When LuScAl₂O₆ in P4/mmm is calculated with PBEsol, the average electron effective mass is 0.68 mₑ.

We ran PBEsol on CSi₇ in Pm and found that its average DOS within approximately ±0.2 eV of the Fermi level is 0.095 states/eV per atom, its G_VRH is 64.77 GPa, its polycrystalline Young's modulus (Hill) is 161.2 GPa, its ν_VRH is 0.245, its Vickers hardness (empirical model) is 9.781 GPa and its polycrystalline longitudinal sound velocity is 8.713 km s⁻¹.